Calculated properties

Compound  System  Theory  Remark  Energy of the transition state less that on the clean surface, both relative to the gas [eV]
reaction RuCp2* → Ru(Cp)* + (Cp)* on Ru(10-15) precovered with 1.8 (Cp) per nm²  slab area 1.69 × 10⁻¹⁴ cm² per cell  RPBE//rev-vdW-DF2  the barrier may be too high, as the path starts above the reactants' lowest state; it binds differently on the clean surface  2.25
splitting of HCOOH* into HCO* and OH* on the (110) face of molybdenum with preadsorbed fluorine at 10.7 × 10¹⁴ cm⁻²  slab area 1.12 × 10⁻¹⁴ cm² per cell  optB88-vdW//rev-vdW-DF2  the same calculation in rev-vdW-DF2 missed its lab check on clean surfaces' barriers; the layer has a lower arrangement that the search missed; the barrier may be too high, as the path starts above the reactants' lowest state; the layer rearranges into a higher form than its reference, and a lower one may exist  0.59
the reaction Rh(C2H4)2(Cp)* → Rh(C2H4)(Cp)* + C2H4* on Rh(111) precovered with 5.7 NH per nm²  1.57 nm² cell  RPBE//rev-vdW-DF2  it binds differently on the clean surface  -0.05
reaction Ir(MeCp)(cod)* → Ir(cod)* + (MeCp)* on Ir(111) precovered with 0.6 (MeCp) per nm²  1.61 nm² cell, cod: 1,5-cyclooctadiene  rev-vdW-DF2  this method missed its lab check on clean surfaces' barriers; the saddle is mainly another motion than the bond's breaking; it binds differently on the clean surface; the clean surface's value is doubtful  0.33